Computed values

compound & system & functional & effective number of nearest neighbors of O & mean O bond length [Å] \\
\hline
polar orthorhombic (Pca21) HfO2 with Y on 6.25% of the cation sites and Ta on 6.25% of the cation sites & clamped to the polar phase's (001) plane at +2% biaxial strain, in its own lowest orientation, one quasi-random Hf28Y2Ta2O64 cell & r2SCAN+rVV10 & 3.3 & 2.136 \\
P21/c monoclinic phase of Hf$_{0.5}$Zr$_{0.5}$O$_{2}$ with Tb dopants at 6.25% of cation sites and charge-neutralizing O vacancies at 1.56% of sites & stress-free, Hf$_{15}$Zr$_{15}$Tb$_{2}$O$_{63}$ SQS supercell, one configuration & r2SCAN+rVV10 & 3.4 & 2.138 \\
antipolar orthorhombic (Pbca) ZrO2 with Mg on 3.12% of the cation sites and W on 3.12% of the cation sites & stress-free, one quasi-random Zr30MgWO64 cell & r2SCAN+rVV10 & 3.4 & 2.136 \\
zinc blende AlN with C on 4.17% of the anion sites and O on 4.17% of the anion sites & Al$_{48}$C$_{2}$N$_{44}$O$_{2}$ cell at its equilibrium lattice parameters & r2SCAN+rVV10 & 3.9 & 1.950 \\
layered hexagonal Al$_{0.75}$Sc$_{0.25}$N held planar, containing substitutional oxygen on 6.25% of anion sites compensated by vacancies on 2.08% of cation sites & on a wurtzite-phase (0001) template at -3% epitaxial strain, single quasirandom Al$_{35}$Sc$_{12}$N$_{45}$O$_{3}$ supercell & r2SCAN+rVV10 & 2.1 & 1.785 \\